pure Cu (fcc) Σ9 (114)[1-10] symmetric tilt boundary, pulled along its normal at 0 K with the lateral lattice held, 54-site bicrystal 2.5 Å across at its narrowest with boundaries 12 Å apart, 450 eV cutoff, strain counted from the clean bicrystal's length; r²SCAN (remark: a lower structure of the boundary may exist; the cell's two boundaries interact; a rearranged structure's, as its atoms slid first); most-stretched Cu–Cu bond length at peak stress 3.99 angstrom; radius of the largest void at peak stress, measured to the nearest nucleus 2.1 angstrom; peak sideways sliding between neighbouring atoms at σ_max 1.0 angstrom